First-principles data

Q: What does r2SCAN give for L12 AlCu3 (Pm-3m)?
A: The density of states within about 0.4 eV of the Fermi level is 0.286 states/eV per atom.

Task: estimate the r²SCAN-L result for Al substituting for Ge in Sc3CoGa3Ge2 (P31m) (1 in 6).
Answer: density of states within about 0.4 eV of the Fermi level 0.322 states/eV per atom

Task: estimate the r2SCAN result for Mo3Nb3Pt4W6 (Fmm2).
Answer: density of states within about 0.4 eV of the Fermi level 0.868 states/eV per atom

Q: What does PBEsol give for BaScP (P4/nmm)?
A: The density of states within about 0.4 eV of the Fermi level is 1.042 states/eV per atom.

Task: estimate the r2SCAN result for YZr2Ga9 (P4/mmm) (remark: doubtful).
Answer: density of states within about 0.4 eV of the Fermi level 0.359 states/eV per atom

Task: estimate the HSE06 result for a neutral vacant W site (VW) in C4Ta2WZr (I-4m2) (calculated in a cell of 32 atoms).
Answer: density of states within about 0.4 eV of the Fermi level 0.242 states/eV per atom

Q: What does r2SCAN give for AlLaPb2 (P-3m1) (remark: doubtful: this method may have relaxed the cell to another structure than the given one)?
A: The density of states within about 0.4 eV of the Fermi level is 0.520 states/eV per atom.

Q: What does mTASK give for Sb substituting for P in HfZrAsP (P63mc) (1 in 8)?
A: The density of states within about 0.4 eV of the Fermi level is 0.256 states/eV per atom.

Task: estimate the r2SCAN result for Cu3Ti4 (P6/mmm).
Answer: density of states within about 0.4 eV of the Fermi level 1.199 states/eV per atom, shear modulus (Hill average) 52.00 GPa, Young's modulus (Hill average) 138.5 GPa, elastic constant C11 207.4 GPa, elastic constant C12 115.6 GPa and elastic constant C13 95.33 GPa

Q: What does r2SCAN give for a neutral Cu interstitial (Cu_{i}) in Cu2GaHf2 (P4/mbm) (calculated in a cell of 30 atoms)?
A: The density of states within about 0.4 eV of the Fermi level is 0.532 states/eV per atom.

Q: What does HSE06 give for nickel monosilicide (Pmmn)?
A: The density of states within about 0.4 eV of the Fermi level is 0.204 states/eV per atom.

Q: What does BEEF-vdW give for substitutional Zn on the Pd site (ZnPd) (next to 4 Co, 4 Fe and 4 Pd) in Co2Fe2NiPd3 (P2/m) (1 out of 12)?
A: The density of states within about 0.4 eV of the Fermi level is 0.913 states/eV per atom, the spin polarisation near the Fermi level is -69.39 %, the net spin moment of the cell is 42.94 μB and the largest spin moment on one atom is 2.878 μB.